First-principles data

According to harmonic transition-state theory on rev-vdW-DF2, the decomposition of adsorbed HCHO to adsorbed HCO and adsorbed H on the silicon-terminated (10-11) face of hexagonal MoSi2 (remark: this method missed its lab check on barriers) has a 200 °C forward rate constant, log10(k/s⁻¹) of 3.9, a 300 °C forward rate constant, log10(k/s⁻¹) of 5.4, a 400 °C forward rate constant, log10(k/s⁻¹) of 6.5, a log10 of the reverse rate constant in s⁻¹ at 300 °C, per site at unit coverages of 5.6 and a log10 of the fraction of gas-phase collisions with the surface that lead to reaction at 300 °C of 0.0. At the r2SCAN level, a Zn(i) center in alpha-Al2O3 (space group R-3c) (q = +2) shows an on-site force constant of Zn along the softest direction of 15.5 eV/Å², an on-site force constant of Zn along the intermediate principal axis of 15.5 eV/Å² and an on-site spring constant k_max of zinc in the direction of greatest stiffness of 29.5 eV/Å². At the r2SCAN level, Zr on Al's site in wurtzite AlN (space group P63mc) (charge +1, atom: N with 3 Al at 1.89 to 1.91 Å and 1 Zr at 2.04 Å, 2.0 Å from the defect) shows a N Bader charge q (ground state) of -2.18 e and a defect-induced change in the Bader charge on nitrogen of 0.22 e. According to HSE06, O vacancy in the vicinity of the a-In3GaZn2O8/a-Al2O3 interface (z = 1.3 Å into amorphous Al2O3, with z = 0 at interface 1) (remark: one site in one model; one charge is only metastable; a nearby site is lower; a lower state of another sort isn't counted; a lower structure may be missing; this method missed its lab check) has a (+2/+1) charge transition level above the a-In3GaZn2O8 VBM of 3.48 eV and a (+2/0) charge transition level above the a-In3GaZn2O8 VBM of 3.09 eV.